Simulation summary

| Compound | Space group | Case | Method | Remark | Result | measured |
|---|---|---|---|---|---|---|
| La2Ru6SiGe3 | P-6m2 | -3.6% biaxial strain in the (0001) plane | DFT (PBE) | doubtful | strain energy per atom 37.42 meV/atom | - |
| Li2NbBiO6 | R-3, No. 148 | - | r2SCAN+rVV10 | - | average volume per atom 11.1 Å3/atom | - |
| AlPO4 tridymite | P63mc, No. 186 | - | DFT (PBE) | - | cell parameter a 5.349 angstrom; c lattice constant 8.728 angstrom; volumetric mass density 1.873 g/cm³; mean NN distance 1.568 angstrom | AlPO4 (berlinite, P3121): density 2.618 g/cm³ (calculated from X-ray cell) |
| La2ScAlO6 | P4/mcc, No. 124 | - | LAK | doubtful: it includes the strain energy of another functional's geometry | formation energy from the elements -3.72 eV per atom | - |
| ordered Au3Sn0.5Ge0.5 | Pmm2, No. 25 | -2.4% biaxial strain in the (001) plane | PET-MAD-S 1.6 (machine-learned potential) | doubtful: it relaxed to a cell whose proportions differ from the given one's by over 8% | strain energy per atom 6.226 meV/atom; mean biaxial stress (tension positive) -2.506 GPa | - |
| Na4GeO3 | Cc | - | DFT-LDA | - | average volume per atom 14.3 Å3/atom | - |
| Sb6SSe4Te4 | - | atomically thin sheet | LAK | doubtful | CBM depth below vacuum 4.36 eV | - |
| PbCdSSe | P-6m2, No. 187 | - | DFT-LDA | - | average volume per atom 30.9 Å3/atom | - |
| 2H-WTe2 | P63/mmc | - | DFT-LDA | - | average volume per atom 24.3 Å3/atom | - |
| Au3NiCu4Sn4 | Amm2, No. 38 | - | r2SCAN meta-GGA | doubtful: it includes the strain energy of another functional's geometry | formation energy from the elements -0.06 eV per atom | - |
| SrAl2ZrO6 | R32 | at 16 GPa | rigid-ion Morse (force field) | - | average volume per atom 9.7 Å3/atom | - |
| ZrTa3AlC5 | R3m, No. 160 | - | DFT-LDA | - | calculated bandgap energy 0.00 eV | - |